PBE+U run on CrTa2VO8 (Cmmm, No. 65) finished: a-axis lattice constant = 6.579 angstrom, lattice parameter b = 6.714 angstrom, lattice constant c = 6.200 angstrom